Simulation summary

[LDA] FePdNi6 [P-6m2], neutral Ni vacancy (site 2 of 2), 24-atom cell: density of states within about 0.4 eV of the Fermi level = 1.315 states/eV per atom, spin polarisation near the Fermi level = -53.52 %, net spin moment of the cell = 19.48 μB, largest spin moment on one atom = 2.808 μB
[LDA] ScCoBN [P4/nmm, No. 129], neutral nitrogen vacancy, 32 atoms per supercell: density of states within about 0.4 eV of the Fermi level = 0.423 states/eV per atom
[BLYP] SiSn [Cm, No. 8], gallium at the tin position (next to 4 Si), with 25% gallium: density of states within about 0.4 eV of the Fermi level = 0.242 states/eV per atom
[r²SCAN] Sr2CaPd3Sb4 [P-4m2], neutral Sb vacancy (site 2 of 3), 30-atom cell: density of states within about 0.4 eV of the Fermi level = 0.403 states/eV per atom
[HSE] CaCoCuGe2 [I-4m2, No. 119], neutral germanium antisite on the copper site, 25 atoms per supercell (remark: doubtful: the cells may be in different spin or electronic states, so their differences needn't come from the stated change): density of states within about 0.4 eV of the Fermi level = 0.241 states/eV per atom, spin polarisation near the Fermi level = -5.34 %, net spin moment of the cell = 9.175 μB, largest spin moment on one atom = 1.837 μB
[r²SCAN] LaCuO3 [R-3c], Hf substituting for Cu, 1 in 8: density of states within about 0.4 eV of the Fermi level = 0.250 states/eV per atom
[TM] BaAu3In3 [Pmmn, No. 59]: density of states within about 0.4 eV of the Fermi level = 0.398 states/eV per atom
[rev-vdW-DF2] 1T-ZrTe2 [P-3m1], Ba substituting for Zr, 1 in 9: density of states within about 0.4 eV of the Fermi level = 0.355 states/eV per atom
[r²SCAN] ScAgSn [P63mc, No. 186], antimony at the tin position, 1 in every 12 substituted: density of states within about 0.4 eV of the Fermi level = 0.317 states/eV per atom
[GGA-PBEsol] Mg4YAg [Pmma]: density of states within about 0.4 eV of the Fermi level = 0.506 states/eV per atom
[vdW-DF2] W4Te3S5 [Pm, No. 6]: density of states within about 0.4 eV of the Fermi level = 0.258 states/eV per atom
[GAM] Ca6As3O2 [Fmmm, No. 69]: density of states within about 0.4 eV of the Fermi level = 0.532 states/eV per atom
[r²SCAN+rVV10] C11b Cr2Al: density of states within about 0.4 eV of the Fermi level = 0.707 states/eV per atom
[r²SCAN] MnIr3 [Pm-3m, No. 221], neutral manganese antisite on the iridium site, 32 atoms per supercell: density of states within about 0.4 eV of the Fermi level = 0.956 states/eV per atom, spin polarisation near the Fermi level = 52.88 %, net spin moment of the cell = 22.55 μB, largest spin moment on one atom = 3.600 μB
[GGA-PBEsol] CoPtNi2Al4 [I4/mmm, No. 139], silicon at the aluminum position, 1 in every 16 substituted: density of states within about 0.4 eV of the Fermi level = 0.514 states/eV per atom, spin polarisation near the Fermi level = -10.85 %, net spin moment of the cell = 2.776 μB, largest spin moment on one atom = 0.581 μB
[LDA] Sr4CdInSn2 [Pmm2, No. 25]: density of states within about 0.4 eV of the Fermi level = 0.639 states/eV per atom
[r²SCAN] Ti2Rh [I4/mmm, No. 139], silicon at the titanium position, 1 in every 18 substituted: density of states within about 0.4 eV of the Fermi level = 0.585 states/eV per atom
[GGA-PBEsol] CuTiGe [I4/mmm], Al substituting for Ge, 1 in 18: density of states within about 0.4 eV of the Fermi level = 0.457 states/eV per atom
[HSE] Y2PtZn3 [Pmm2, No. 25], neutral zinc vacancy (next to 1 Pt and 2 Zn), 24 atoms per supercell: density of states within about 0.4 eV of the Fermi level = 0.542 states/eV per atom
[GGA-PBEsol] TiTaCo2Al4 [Pmm2], neutral Ta vacancy, 32-atom cell: density of states within about 0.4 eV of the Fermi level = 0.564 states/eV per atom
[r²SCAN+D3(BJ)-ATM+SOC] Sc2Ag3 [I4/mmm, No. 139], neutral scandium antisite on the silver site (next to 6 Ag and 8 Sc), 25 atoms per supercell: density of states within about 0.4 eV of the Fermi level = 0.752 states/eV per atom
[HSE] Sr3Rh7Cu2 [C2/m, No. 12]: density of states within about 0.4 eV of the Fermi level = 0.627 states/eV per atom
[GGA-PBEsol] SrCa3Pd4Cu2Ge6 [Cm, No. 8]: density of states within about 0.4 eV of the Fermi level = 0.555 states/eV per atom, highest zone-centre vibration of the computed cell = 265.5 cm⁻¹, energy of mixing from Ca2Pd2CuGe3 and Sr2Pd2CuGe3 in the Amm2 structure = 2.430 meV/atom
[GGA-PBEsol] Hf6Ti6Al3In [Fmm2, No. 42]: density of states within about 0.4 eV of the Fermi level = 0.986 states/eV per atom, energy of mixing from Hf3Ti3Al2 and Hf3Ti3In2 in the Pmm2 structure = 5.231 meV/atom